DFT results

Crystal  Symmetry  Method  Result
Sr$_2$ZrTaO$_6$  Fm$\bar{3}$m  HSE06  density of states within about 0.2 eV of the Fermi energy 0.175 states/eV per atom; Hill shear modulus 84.68 GPa; VRH-averaged elastic modulus E 220.1 GPa; elastic stiffness c11 372.1 GPa; elastic stiffness c12 88.69 GPa; elastic stiffness c44 59.19 GPa
LiBa$_2$O$_6$Br  Fm$\bar{3}$m  MACE-MPA-0 (machine-learned potential)  average volume per atom 13.6 A^3/atom